Crystal, Space group, System, Method, Remark, Result, experimental value
chalcopyrite BeSiAs2, -, -, r²SCAN+rVV10, -, density ρ 4.13 g/cm^3; energy relative to the most stable decomposition products -118 meV per atom; E_coh 4.00 eV per atom, -
MgAl7O, P4/nmm, -, r²SCAN, -, average volume per atom 15.2 Å³/atom, -
Ag2CdGeTe2Se2, C2, -, "r²SCAN with independent particles and HSE06's gap, at long wavelengths", -, IPA birefringence Δn(0) in the static limit 0.180; static refractive index in the independent-particle approximation 3.05, -
CaV2W4S12, P-31m, -, r²SCAN+rVV10, -, B0 63 GPa, -
Ni2In-type CaF2, P63/mmc, -, r²SCAN, -, density ρ 3.60 g/cm^3; energy relative to the most stable decomposition products 191 meV per atom; E_coh 5.33 eV per atom, "CaF2 (CaF2 type, Fm-3m): density = 3.18 g/cm³; CaF2 (Fm-3m): cohesive energy = 1548 kJ/mol, or 5.348 eV per atom (enthalpy of atomization)"
Bi6SeO12, R-3, -, HSE, -, calculated VBM–CBM gap 3.03 eV, -
Cd2In4Sn2AsP7 (31-1) surface, Cm, -, r²SCAN+rVV10, may be polar, surface energy σ 0.84 J m⁻², -
MgGa6Al5Nb3O24 (10-1) surface, Cm, -, r²SCAN, -, surface energy σ 1.13 J m⁻², -
GdAu3O6, P-3m1, "gap: HSE06, wavelength: 589, thickness: 500", "r²SCAN with independent particles and HSE06's gap, at 589 nm", -, refractive index at 589 nm (for photon energies below the direct gap) 2.44; double refraction at 589 nm (if that is longer than the direct-gap wavelength) 0.389, -
Hf2Ru3Sb2, R3m, -, optB86b-vdW, -, calculated VBM–CBM gap 0.53 eV, -
SrPt2AuO6, Cmmm, -, r²SCAN, -, modulus of elasticity in shear 46 GPa; modulus of elasticity in tension 128 GPa, -
KNa2Pb3Mg3In3Se12, Imma, -, r²SCAN, -, density ρ 5.77 g/cm^3; energy relative to the most stable decomposition products 66 meV per atom; E_coh 3.25 eV per atom, -
Fe3Co4, R-3, -, r²SCAN, -, density ρ 8.43 g/cm^3; energy relative to the most stable decomposition products 12 meV per atom; E_coh 4.88 eV per atom; DOS at EF 0.60 per eV per atom, -
antiperovskite manganese nickel nitride, -, "double counting: fixed, bands: r2scan, kelvin: 600", "r²SCAN+DMFT at 600 K with a fixed double counting, paramagnetic, with an assumed rate for phonons", -, dc resistivity ρ at T = 600 K (DMFT) 191 μΩ·cm; paramagnetic-state thermoelectric power at 600 K from dynamical mean-field theory 2 uV/K, -
MnFeP4, P2/m, -, r²SCAN, -, average volume per atom 13.0 Å³/atom, -
2H-SnS2, P-3m1, -, "r²SCAN with the gap of HSE06, with independent particles", -, highest principal refractive index n_max (λ → ∞) 2.71; oscillator energy in the single-oscillator model of refractive index dispersion 5.8 eV, -